Computed values

Crystal  Symmetry  Theory  Remark  Energy relative to the composition-weighted average of Ti4MoNi and Ti4MoPt in their P4/mmm forms [meV per atom]
PtNiMo2Ti8  I4/mmm  EAM (force field)  doubtful: the cell and its end members may not have kept one structure  2.703